DFT results

Task: estimate the EAM (force field) result for Fe1 Pd1 Pt1 Ta1 (I-4m2) (biaxial ε∥ = -2%, (001) plane) (remark: doubtful: it relaxed to a cell whose proportions differ from the given one's by over 8%).
Answer: strain energy Es 3.984 meV atom⁻¹ and direction-averaged in-plane stress σip (positive for tension) -2.297 GPa

Q: What does HSE12s give for C1 Ge1 Hf1 Zr1 (P-6m2)?
A: The D(E) averaged from about 0.2 eV below to about 0.2 eV above EF is 0.277 states/eV per atom.

Q: What does SevenNet-l3i5 (machine-learned potential) give for Br4 Ca1 In1 Tl1 (Cm)?
A: The mean atomic volume is 37.1 A^3/atom.

Q: What does r2SCAN meta-GGA give for Hf3 P1 Ta1 (Pm-3m) (remark: without LO-TO splitting)?
A: The highest optical phonon frequency at Γ is 523 cm⁻¹.

Q: What does DFT (PBEsol) give for SrLaAu2P2 (P-3m1) (-2.4% uniaxial strain along [11-20])?
A: The lowest optical-branch frequency at the BZ center (negative for an imaginary mode) is 57.87 cm⁻¹.

Q: What does DFT (PBEsol) give for LiIrSe2 (P-3m1) (on the lattice of LiIrS2) (remark: doubtful)?
A: The direction-averaged optical dielectric constant is 19.66 and the polarization-averaged long-wavelength refractive index is 4.434.

Task: estimate the r2SCAN meta-GGA result for Al2 Sc1 Zr3 (P-4m2).
Answer: D(E) averaged from about 0.2 eV below to about 0.2 eV above EF 0.713 states/eV per atom, direction-averaged Drude plasma frequency 2.976 eV, free-carrier plasma energy in the ab plane 3.174 eV, Drude plasma frequency for light polarized along c 2.533 eV, bulk resistivity × MFP, directional mean 19.67 10⁻¹⁶ Ω m² and product of resistivity and electron mean free path in the ab plane 17.19 10⁻¹⁶ Ω m²

Q: What does DFT-LDA give for B6 N1 P5 (Pmm2)?
A: The orientationally averaged effective hole mass (harmonic average) is 0.293 m₀.

Task: estimate the HSE06 hybrid DFT result for ordered Ba0.5Ca0.5As (P-6m2).
Answer: heat of formation -1.22 eV atom⁻¹

Q: What does BEEF-vdW give for ordered Cd0.25Hg0.75O (Pm) (biaxial ε∥ = +1%, (010) plane)?
A: The strain energy Es is 0.965 meV atom⁻¹ and the direction-averaged in-plane stress σip (positive for tension) is 0.961 GPa.

Task: estimate the DFT (PBEsol) result for Br2 Cd1 Cl1 Rb1 (P21/m) (biaxial ε∥ = +0.75%, (001) plane).
Answer: strain energy Es 0.232 meV atom⁻¹ and direction-averaged in-plane stress σip (positive for tension) 0.154 GPa

Task: estimate the DFT (PBEsol) result for Cu1 Ir1 Rh1 Ti1 (Pmmm).
Answer: Poisson's ratio (Voigt–Reuss–Hill average) 0.308, longitudinal sound velocity vl (polycrystalline) 5.564 km s⁻¹, polycrystalline transverse sound velocity 2.929 km s⁻¹ and Debye characteristic temperature from elastic data 411.0 K

Task: estimate the HSE06 hybrid DFT result for Ga2 In1 Sb2 (P-3m1).
Answer: D(E) averaged from about 0.2 eV below to about 0.2 eV above EF 0.308 states/eV per atom

Task: estimate the r2SCAN meta-GGA result for ordered Ge0.375Si0.625 (R3m) (+1.6% [0001] uniaxial strain).
Answer: mean atomic volume 21.3 A^3/atom

Task: estimate the PET-MAD-S 1.6 (machine-learned potential) result for Si6 Ti2 Zr1 (C222) (remark: without LO-TO splitting).
Answer: highest optical phonon frequency at Γ 367 cm⁻¹

Q: What does DD-r2SCANH give for Cd1 S1 Se2 Zn2 (Cm) (ε = +3% along [100], all other strain components zero)?
A: The calculated min. direct gap is 2.338 eV.

Q: What does HSE06 hybrid DFT give for ordered GaP0.8Sb0.2 (Cm) (remark: doubtful)?
A: The orientationally averaged effective hole mass (harmonic average) is 0.219 m₀.

Task: estimate the HISS result for Ga1 H5 K2 (P4/mmm) (remark: without LO-TO splitting).
Answer: highest optical phonon frequency at Γ 1534 cm⁻¹

Task: estimate the HSE06 hybrid DFT result for I2 K1 Tl1 (R3m).
Answer: calculated band gap Eg 3.61 eV

Task: estimate the DFT (PBEsol) result for ZrVWSi6 (Fmm2).
Answer: Debye characteristic temperature from elastic data 612.6 K

Task: estimate the r2SCAN+D3(BJ)-ATM+SOC result for beta-AuSe (C2/m) (+1.5% [001] uniaxial strain).
Answer: strain energy Es 0.431 meV atom⁻¹ and uniaxial tensile stress (negative in compression) 0.387 GPa

Task: estimate the DFT (PBEsol) result for SrLaKSSe2 (Cmcm) (remark: without LO-TO splitting).
Answer: highest optical phonon frequency at Γ 244 cm⁻¹

Task: estimate the DFT (PBEsol) result for As1 O8 P1 Tl6 (P3).
Answer: static k value 13.7

Q: What does EAM (force field) give for Ag2 Al3 Cu1 (Pm) (remark: doubtful: it relaxed to a cell whose proportions differ from the given one's by over 8%)?
A: The bulk modulus is 117 GPa.